Formula	Space group	Functional	Result
C30H24CoN4O14	P-1	r2SCAN+rVV10	electron density of states mass 1.8 m_e; effective density of conduction states at 300 K 6.3e+19 per cm³; distance to the next conduction band of its spin 0.21 eV; distance to the conduction bottom of the other spin 0.10 eV; hole density of states mass 12 m_e; effective density of valence states at 300 K 1e+21 per cm³
Br3 Mn1 Na1	R-3	r2SCAN+U+rVV10	electron density of states mass 12 m_e; effective density of conduction states at 300 K 1.1e+21 per cm³; distance to the next conduction band of its spin 0.00 eV; hole mass 5.0 m_e; hole density of states mass 9.9 m_e; effective density of valence states at 300 K 7.8e+20 per cm³
Mn1 O6 Sr2 W1	C2/m	r2SCAN+U	electron density of states mass 3.2 m_e; effective density of conduction states at 300 K 1.5e+20 per cm³; distance to the next conduction band of its spin 0.15 eV; hole mass 5.9 m_e; hole density of states mass 10 m_e; effective density of valence states at 300 K 8.3e+20 per cm³
Cl8 K1 Sb1 Sr2	P2/m	r2SCAN+rVV10	electron density of states mass 4.0 m_e; effective density of conduction states at 300 K 2e+20 per cm³; distance to the next conduction band 0.47 eV; hole mass 1.9 m_e; hole density of states mass 2.2 m_e; effective density of valence states at 300 K 8.4e+19 per cm³
Cl6 Cs2 K3 Na1	C2/m	r2SCAN+rVV10	electron density of states mass 0.44 m_e; effective density of conduction states at 300 K 7.3e+18 per cm³; distance to the next conduction band 1.56 eV; hole mass 14 m_e; hole density of states mass 17 m_e; effective density of valence states at 300 K 1.7e+21 per cm³
C10H14CuN4O12	P-1	r2SCAN+rVV10	electron density of states mass 9.1 m_e; effective density of conduction states at 300 K 6.9e+20 per cm³; distance to the next conduction band of its spin 1.36 eV; distance to the conduction bottom of the other spin 1.41 eV; hole mass 43 m_e; hole density of states mass 10 m_e
Hf1 O3 Tl2	P2_1/m	r2SCAN+rVV10	electron density of states mass 0.77 m_e; effective density of conduction states at 300 K 1.7e+19 per cm³; distance to the next conduction band 0.00 eV; hole mass 1.0 m_e; hole density of states mass 3.1 m_e; effective density of valence states at 300 K 1.4e+20 per cm³
CeOBr	P4/nmm	r2SCAN+rVV10	electron density of states mass 1.2 m_e; effective density of conduction states at 300 K 3.4e+19 per cm³; distance to the next conduction band of its spin 0.07 eV; distance to the conduction bottom of the other spin 0.53 eV; hole mass 17 m_e; hole density of states mass 8.3 m_e